First-principles data

r²SCAN+rVV10 gives CsCeHgBr6 [P312] an electron effective mass of 1.10 m_e.
r²SCAN+rVV10 gives CrSeS [P-6m2] a volume of 18.6 Å³/atom.
HSE gives Rb2Cd3ZnF12 [R-3m] a theoretical gap of one spin of 6.49 eV.
r²SCAN+rVV10 predicts that Mg2BeCl6 [C2/c] has an electron density of states mass of 0.45 m_e, an effective density of conduction states at 300 K of 7.6e+18 per cm³, a distance to the next conduction band of 1.05 eV, a hole mass of 6.2 m_e, a hole density of states mass of 6.8 m_e and an effective density of valence states at 300 K of 4.5e+20 per cm³.
r²SCAN predicts that Hf2PdAl2 [P4/mbm] has an absorption of a small sphere in water (400 to 700 nm) of 13 μm²/μm³ and an absorption of a small sphere in water (700 to 1350 nm) of 4.5 μm²/μm³.
r²SCAN gives ScZrCoNi [F-43m] a formation energy of -0.34 eV/atom.
r²SCAN gives Zr2MoO4(PO4)2 [Pbcn] an electron density of states mass of 7.1 m_e, an effective density of conduction states at 300 K of 4.7e+20 per cm³, a distance to the next conduction band of 0.00 eV, a hole mass of 12 m_e, a hole density of states mass of 9.3 m_e and an effective density of valence states at 300 K of 7.1e+20 per cm³.
r²SCAN gives LaMgAu4Zn2 [R-3m] (remark: metallic, and in good metals electrons carry most of the heat) a bulk over shear modulus of 3.20, a longitudinal sound speed of 3.36 km/s, a transverse sound speed of 1.58 km/s, a mean sound speed of 1.78 km/s, a Debye temperature of 197 K and a minimum lattice thermal conductivity of 0.50 W/(m K).
r²SCAN+rVV10 gives FrPdH [Cmcm] a distance to the next valence band of 0.06 eV.
r²SCAN gives CrFe5Rh6 [Immm] a magnetic moment of 1.55 μB/atom.
r²SCAN gives BaSrCaAu2 [C2/m] a states at Fermi level with spin-orbit coupling of 0.53 per eV per atom.
r²SCAN predicts that La8Zn2Ga [C2/m] has an electrons per atom (filled shells, La 5d) of 2.4, a band centre from the Fermi level (filled shells, La 5d) of -1.07 eV, an electrons per atom (filled shells, La 4f) of 0.1, a band centre from the Fermi level (filled shells, La 4f) of -0.71 eV, an electrons per atom (filled shells, Zn 3d) of 9.9 and a band centre from the Fermi level (filled shells, Zn 3d) of -7.16 eV.
r²SCAN+rVV10 gives RbAg2TaTe4 [Ama2] a field gradient Vzz (Rb) of -1.63 ×10²¹ V/m², a field gradient's asymmetry (Rb) of 0.35, a quadrupole coupling size (Rb) of 5.26 MHz, a highest NQR line (Rb) of 2.68 MHz, a field gradient Vzz (Ta) of -4.13 ×10²¹ V/m² and a field gradient's asymmetry (Ta) of 0.74.
r²SCAN + spin-orbit coupling gives K2TlF3 [C2/m] a r2SCAN gap with the coupling of 4.04 eV.
r²SCAN predicts that AgCrF7 [Pnma] has a largest spin moment within a sphere of 0.80 μB and a best other order less best altermagnet of -5.0 meV per magnetic atom.
r²SCAN gives Mg3Ir4Al [P4/mmm] an electrons per atom (filled shells, Ir 5d) of 8.4, a band centre from the Fermi level (filled shells, Ir 5d) of -2.24 eV, an electrons per atom (filled shells, Al 3p) of 2.3 and a band centre from the Fermi level (filled shells, Al 3p) of -4.26 eV.